CrFeNi2 (Pmmm), +1.6% (001) biaxial strain
functional: MEAM (force field)
volume: 12 Å³ per atom

ZrWSn2Se4S4 (C2/m), +1.5% (100) biaxial strain
functional: MS2
remark: doubtful: the average over energy may be far from the value at the Fermi level itself, and can even change the other way
DOS within ~0.4 eV of EF: 0.421 states/eV per atom

SnCdTe2 (P4/nmm), under an applied pressure of 4 GPa
functional: rev-vdW-DF2
theoretical VBM–CBM gap: 0.0 eV

GeSi2 (C2/m)
functional: PET-MAD-S 1.6 (machine-learned potential)
remark: without LO-TO splitting
highest-frequency Γ mode without LO–TO splitting: 498 cm⁻¹